DFT results

Q: What does PBEsol give for NaNbN2 (R-3m) ((0001)-plane biaxial strain: +2%)?
A: The strain energy E_s is 13.17 meV/atom and the average of the two in-plane principal stresses (tension taken as positive) is 8.870 GPa.

Q: What does MACE-MPA-0 (machine-learned potential) give for NaLiCu2Se2 (P4mm) (-1.5% uniaxial strain along [001])?
A: The strain energy E_s is 0.271 meV/atom and the σ (uniaxial, tension positive) is -0.292 GPa.

Task: estimate the PET-MAD-S 1.6 (machine-learned potential) result for ZrCuHg2 (F-43m) (+3% biaxial strain in the (001) plane).
Answer: strain energy E_s 5.933 meV/atom and average of the two in-plane principal stresses (tension taken as positive) 1.819 GPa

Q: What does EAM (force field) give for PdAu4 (C2/m) (+1.5% biaxial strain in the (010) plane)?
A: The strain energy E_s is 4.181 meV/atom and the average of the two in-plane principal stresses (tension taken as positive) is 2.687 GPa.

Task: estimate the PBE result for ordered Ge0.75Si0.25 (P3m1) ((0001) in-plane biaxial strain of -4.5%, no out-of-plane cell relaxation).
Answer: strain energy E_s 58.82 meV/atom and average of the two in-plane principal stresses (tension taken as positive) -10.04 GPa

Task: estimate the PET-MAD-S 1.6+D3(BJ) (machine-learned potential) result for ordered GaP0.5As0.25Sb0.25 (I-4) ((110)-plane biaxial strain: +0.8%).
Answer: strain energy E_s 1.476 meV/atom and average of the two in-plane principal stresses (tension taken as positive) 1.232 GPa

Q: What does r2SCAN give for ScAuSi (P-6m2) ((0001)-plane biaxial strain: -1.5%)?
A: The strain energy E_s is 8.331 meV/atom and the average of the two in-plane principal stresses (tension taken as positive) is -5.077 GPa.

Q: What does SevenNet-l3i5+D3(BJ) (machine-learned potential) give for anduoite (RuAs2) ((001)-plane biaxial strain: +1%)?
A: The strain energy E_s is 3.809 meV/atom and the average of the two in-plane principal stresses (tension taken as positive) is 3.592 GPa.